{"compound": "MgMnP2O7", "space_group": "P-1", "method": "r²SCAN+U", "single-crystal elastic constant C45 [GPa]": -8.4, "single-crystal elastic constant C46 [GPa]": -7.5, "single-crystal elastic constant C56 [GPa]": -0.9}
{"compound": "CdInVF6", "space_group": "C2", "method": "r²SCAN+U", "Cd-site Vzz [×10²¹ V/m²]": 6.12, "ηQ(Cd)": 0.31, "In-site Vzz [×10²¹ V/m²]": -1.05, "ηQ(In)": 0.20, "In NQCC (absolute value) [MHz]": 19.7, "highest-frequency In NQR line [MHz]": 3.27}
{"compound": "RbSr2NbO5", "space_group": "Immm", "method": "DFT-r2SCAN", "Rb-site Vzz [×10²¹ V/m²]": 9.14, "ηQ(Rb)": 0.16, "Rb NQCC (absolute value) [MHz]": 29.5, "highest-frequency Rb NQR line [MHz]": 14.8, "Sr-site Vzz [×10²¹ V/m²]": 5.70, "ηQ(Sr)": 0.36}
{"compound": "Sc4Se2S", "space_group": "Cmmm", "method": "DFT-HSE06", "theoretical bandgap energy [eV]": 0.00}
{"compound": "Y4TiSi2O9F6", "space_group": "Cmcm", "method": "DFT-r2SCAN", "effective mass of electrons [m0]": 4.10}
{"compound": "SmGaSb2", "space_group": "C2221", "system": "121Sb nuclear gamma resonance (NGR) spectrum", "method": "r²SCAN+rVV10", "mean isomer shift δ with respect to InSb [mm/s]": -0.15}
{"compound": "Ca2MgPd", "space_group": "P4/mmm", "method": "DFT-r2SCAN", "volume [Å3/atom]": 26.3}
{"compound": "Ag4InGa2", "space_group": "P1", "method": "DFT-r2SCAN", "volume [Å3/atom]": 18.3}
{"compound": "BaAu7Ge2", "space_group": "Cmmm", "method": "DFT-r2SCAN", "real dielectric function ε1(633 nm)": -3.7, "imaginary relative permittivity (2nk) at 633 nm": 12}
{"compound": "HfTaCo2Ir2Zn2", "space_group": "P-4m2", "method": "DFT-r2SCAN", "shear elastic modulus [GPa]": 72.7, "modulus of elasticity in tension [GPa]": 195, "Poisson coefficient": 0.34, "mass density [g cm⁻³]": 14.3, "incompressibility K [GPa]": 206, "universal anisotropy index A^U": 1.5}
{"compound": "alpha-iron orthosilicate", "method": "r²SCAN+U shifted to the HSE06 gap", "refractive index n along [100] at λ = 589 nm": 1.84, "refractive index along the b axis at 589 nm": 1.87, "index of refraction for c-polarized light (589 nm)": 1.87, "measured": "refractive index = 1.86 (fayalite, at 589 nm, anisotropic crystal), refractive index = 1.86 (fayalite, at 589 nm, single value)"}
{"compound": "Ca2Au3InGe4", "space_group": "P-4m2", "method": "DFT-r2SCAN", "Ca-site Vzz [×10²¹ V/m²]": 1.53, "ηQ(Ca)": 0.07, "Ca NQCC (absolute value) [MHz]": 1.51, "highest-frequency Ca NQR line [MHz]": 0.324, "In-site Vzz [×10²¹ V/m²]": -7.55, "ηQ(In)": 0.00}
{"compound": "Ba2CaAuO6", "space_group": "Fm-3m", "method": "DFT-r2SCAN", "L* value": 45, "a* coordinate in CIELAB color space": -4, "CIELAB yellow-blue coordinate b*": -6, "C*ab": 7}
{"compound": "RbCoO2", "space_group": "I-42d", "method": "r²SCAN+U", "distance to the convex hull [meV per atom]": 0.0, "mass density [g cm⁻³]": 4.56, "measured": "RbCoO2 (orthorhombic, Pbca): density = 4.46 g/cm³ (powder, directly measured, not X-ray density)"}
{"compound": "C13H9BrN4", "space_group": "Cc", "method": "r²SCAN+rVV10", "hole effective mass mh* at 3° to the [101] axis [m0]": 0.86, "hole effective mass mh* at 4° to the [10−1] axis [m0]": 37}
{"compound": "CaLa3Sb4", "space_group": "Pm-3m", "method": "r²SCAN+rVV10", "electronic density of states at the Fermi level N(EF) [per eV per atom]": 0.60}